DFT results

With PBE0-D3(BJ), we obtain for the gas-phase reaction SnEt2 → SnEt + Et a length of the Sn-C bond to the dissociating ligand before dissociation of 2.199 angstrom, a summed Wiberg-Mayer bond order to the departing ligand of 0.92, a relaxed stretching force constant of the bond being broken of 173 N/m, a sum of Bader atomic charges over the leaving ligand in the reactant of -0.43 e and an electronic dissociation energy with fragments kept at their geometries in the reactant of 261 kJ mol⁻¹.
With PBE0-D3(BJ), we obtain for the gas-phase reaction Sn(iBu)Cl3 → SnCl3 + iBu a length of the Sn-C bond to the dissociating ligand before dissociation of 2.133 angstrom, a summed Wiberg-Mayer bond order to the departing ligand of 0.85, a relaxed stretching force constant of the bond being broken of 207 N/m, a sum of Bader atomic charges over the leaving ligand in the reactant of -0.19 e and an electronic dissociation energy with fragments kept at their geometries in the reactant of 306 kJ mol⁻¹.